Calculated properties

The (211) surface plane of Al2O6SrTh (P4/nbm) was studied in DFT (r2SCAN), where its surface energy per unit area equals 1.48 J/m^2.
ScCo3B (Pm-3m) was studied in DFT (r2SCAN), where its mean atomic volume equals 11.4 Å³/atom.